Calculated properties

| crystal | symmetry | system | functional | avg. 1NN radial relaxation around the defect (+ outward, − inward) [angstrom] | maximum host-atom displacement [angstrom] |
|---|---|---|---|---|---|
| rhombohedral HfZrCN | R3m, No. 160 | neutral nitrogen vacancy (VN), 28-atom cell | PBEsol | 0.064 | 0.069 |
| hexagonal ordered GaTe0.5S0.5 | P-6m2, No. 187 | neutral gallium antisite on the sulfur site (GaS), under +1.5% of biaxial strain in the (0001) plane (on the ordered crystal's own axes), 32-atom cell | PBE+D3(BJ) | 0.022 | 0.125 |
| triclinic Ge6S2SeTe3 | P1, No. 1 | neutral germanium antisite on the sulfur site (GeS) (site 1 of 2), 24-atom cell | PBEsol | -0.013 | 0.104 |
| tetragonal CoCuAl2 | P4/mmm, No. 123 | neutral copper antisite on the cobalt site (CuCo), 32-atom cell | PBEsol | 0.036 | 0.036 |
| trigonal ZnAl2SiO6 | P-3m1, No. 164 | neutral zinc vacancy (VZn), 40-atom cell | PBE+D3(BJ) | 0.032 | 0.081 |
| TaVN2 | P3 | neutral V vacancy (site 3 of 3), 36-atom cell | r2SCAN | 0.094 | 0.110 |
| PtPdTe4 | P21/c | neutral Pt vacancy, 24-atom cell | r2SCAN+rVV10 | 0.000 | 0.096 |
| orthorhombic Ga3AlAs2Sb2 | Pmm2, No. 25 | neutral arsenic antisite on the gallium site (AsGa) (site 3 of 3), 32-atom cell | PBE | 0.099 | 0.142 |
| tetragonal ordered Hg0.25Zn0.75S | P-4m2, No. 115 | neutral mercury antisite on the zinc site (HgZn) (site 1 of 2), under +1.2% of biaxial strain in the (001) plane (on the ordered crystal's own axes), 32-atom cell | PBEsol | 0.169 | 0.178 |
| zinc-blende InAs | F-43m | neutral In-on-As antisite, 32-atom cell | PBEsol | 0.110 | 0.110 |
| trigonal HfNbN2 | P3m1, No. 156 | neutral nitrogen vacancy (VN), 36-atom cell | PBEsol | 0.004 | 0.069 |
| cubic Cs2AgAlCl6 | Fm-3m, No. 225 | neutral cesium vacancy (VCs), 40-atom cell | PBEsol | 0.045 | 0.077 |
| trigonal Mo2SSeTe2 | P3m1, No. 156 | neutral sulfur vacancy (VS), 24-atom cell | PBE+D3(BJ) | -0.001 | 0.100 |
| tetragonal VTaC2 | P4/mmm, No. 123 | neutral vanadium vacancy (Vac_V), 32-atom cell | PBE | 0.043 | 0.128 |
| orthorhombic MgCdZnO3 | Imm2, No. 44 | neutral cadmium vacancy (VCd), 30-atom cell | PBEsol | 0.102 | 0.129 |
| orthorhombic In2ScN3 | Cmc2_1, No. 36 | neutral indium vacancy (VIn) (site 1 of 2), 24-atom cell | PBE | 0.241 | 0.282 |